CuPt-ordered Ga2AsSb [R3m, #160] was studied in r2SCAN, where its electronic density of states near the Fermi level (within about 0.4 eV) equals 0.030 states/eV per atom.